Within PET-OMAD-S (machine-learned potential), the (100) surface of tetragonal BaBiLi [P4/nmm] (12.4 Å thick) is found to have a γ_surf of 0.58 J m⁻².
Pd substituting for Cu in stannite Cu2HgGeS4 [I-42m] (1 in 8) was studied in PBEsol (remark: doubtful), where its total spin magnetic moment of the cell equals 0.263 μ_B and its highest spin moment of any atom equals 0.092 μ_B.
Within vdW-DF3-opt1, Zr2Mo2C3 [R3m] (remark: doubtful: it includes the strain energy of another functional's geometry) is found to have a heat of formation of -0.44 eV atom⁻¹.
A C substitutional on N in c-BN (1 in every 27 substituted) was studied in BLYP (remark: doubtful: it includes the strain energy of another functional's geometry), where its substitution energy equals 3.92 eV.
monoclinic Sc₃Se₂Te₂ [C2/m] was studied in HSE06, where its calculated electronic band gap equals 0.00 eV.
Neutral Te on the Zn site (site 5 of 8) in trigonal S₅Se₂TeZn₈ [P3m1] (48-atom supercell, referenced to the pure elements) was studied in r2SCAN, where its energy of formation equals 3.97 eV.
A Sn substitutional on Al in tetragonal AlCo₂Ni [P4/mmm] (1 in every 8 substituted) was studied in PBEsol, where its D(E) averaged from about 0.4 eV below to about 0.4 eV above EF equals 1.195 states/eV per atom, its spin polarisation in the vicinity of the Fermi level equals -62.31 %, its total spin magnetic moment of the cell equals 21.93 μ_B and its highest spin moment of any atom equals 1.343 μ_B.
Within HSE06, a neutral Nb-on-Ta antisite in TaNb6In [Pm-3] (32-atom cell, from the pure elements) (remark: doubtful: it includes the strain energy of another functional's geometry) is found to have an energy of formation of 0.20 eV.
monoclinic Br₄InOTa [C2] was studied in rVV10, where its B0 equals 27 GPa.
A neutral interstitial H atom in rhombohedral Ca₂Pt₃Rh [R-3m] (24-atom supercell) was studied in r²SCAN+SOC, where its D(E) averaged from about 0.4 eV below to about 0.4 eV above EF equals 0.501 states/eV per atom.
A Ta substitutional on Y in cubic Laves phase Co₂Y (1 in every 8 substituted) was studied in PET-OMat-S (machine-learned potential), where its substitution energy equals 0.62 eV.
Within PET-OMAD-S+D3(BJ) (machine-learned potential), triclinic Sb₂SeTe₂ [P-1] is found to have a VRH shear modulus G of 20.84 GPa, a Young's modulus (Voigt–Reuss–Hill average) of 54.63 GPa and a Poisson's ratio (Voigt–Reuss–Hill average) of 0.311.
A Bi substitutional on Pt (site 4 of 4) in a sheet of Pt₄S₃Se₅ (25% Bi doping) was studied in PBEsol (remark: doubtful), where its total spin magnetic moment of the cell equals 0.425 μ_B and its highest spin moment of any atom equals 0.080 μ_B.
Within LDA, a neutral Sn-on-Ge antisite (next to 1 Se and 5 Te) in Sn2Ge4SeTe5 [Pm] (24-atom cell, from the pure elements) (remark: doubtful: it includes the strain energy of another functional's geometry) is found to have an energy of formation of -0.42 eV.
Within r²SCAN+SOC, tetragonal BTaW [P4/mbm] (remark: doubtful: it includes the strain energy of another functional's geometry) is found to have a heat of formation of -0.48 eV atom⁻¹.
monoclinic Co₃FePt [P2₁/m] was studied in PBEsol, where its atomic volume equals 11.6 Å³/atom.
Within PBEsol, tetragonal Ir₄RuW₅ [P4/mmm] is found to have a heat of formation of -0.23 eV atom⁻¹.
Within r2SCAN, the (11-20) surface of hexagonal BaCeN₂ [P6₃/mmc] (7.3 Å thick) is found to have a γ_surf of 0.72 J m⁻².
Within HSE06, neutral Sn on the Sr site in trigonal Cu₂Sb₂SnSr [P-3m1] (24-atom supercell) (remark: doubtful) is found to have a D(E) averaged from about 0.4 eV below to about 0.4 eV above EF of 0.166 states/eV per atom.
The neutral O vacancy (site 2 of 4) in orthorhombic CdO₇Zn₆ [Imm2] (28-atom supercell, referenced to the pure elements) was studied in MACE-MPA-0+D3(BJ) (machine-learned potential), where its energy of formation equals 4.37 eV.
monoclinic AlIn₃ScTe₆Y [C2] was studied in PBEsol, where its calculated electronic band gap equals 0.00 eV.
Within PBEsol, rhombohedral Ni₃Pt [R-3m] is found to have an a of 2.599 Å, a unit cell dimension c of 24.40 Å, a calculated density of 12.96 g cm⁻³, a ⟨dNN⟩ of 2.472 Å and a shortest interatomic distance of 2.430 Å.
The (010) surface of monoclinic Cu₂GaY₂ [C2/c] (10.8 Å thick) was studied in r²SCAN+SOC (remark: doubtful: it includes the strain energy of another functional's geometry), where its γ_surf equals 1.35 J m⁻².
Within r2SCAN, monoclinic Ag₂In₂SSe₃ [C2] is found to have a me* of 0.08 m₀.